Si(100)-(2×1), with one OH and one H on each dimer, and every OH on the same side of the row versus amorphous HfO2 with 6.7 OH per nm², initial uptake of MoO2Cl2 after the inhibitor (dimethylamino)trimethylsilane (100 Pa; a layer with a one-molecule gap in each cell wherever it stays), precursor supplied at 10 Pa by transition-state theory on HSE06-D3(BJ)//r2SCAN+rVV10 (no better than guessing on published processes) (remark: r2SCAN+rVV10 missed its lab check on sticking probabilities; first steps on ideal surfaces, not a film's selectivity; one patch of a glass that a learned potential made; this approach missed its lab check on selectivity; uptake on hydroxylated Si is rough) → log10 of the uptake rate on hydroxylated Si over that on HfO2 (250 °C) -4.7